Computed values

compound, space group, method, computed band gap [eV]
Zr5P2S4, R-3m, HSE06, 0.00
Hg2As3Br, C2/c, HSE06, 1.46